DFT results

| formula | space group | functional | magnetization M [μB/atom] |
|---|---|---|---|
| FeSi2P4 | Pnnm | r2SCAN+rVV10 | 0.00 |
| MgHfF$_6$ | Fm$\bar{3}$m | r²SCAN | 0.00 |
| MgMn$_2$Ga | I4/mmm | r²SCAN | 0.00 |
| Lu3B5O12 | Pmna | r²SCAN | 0.00 |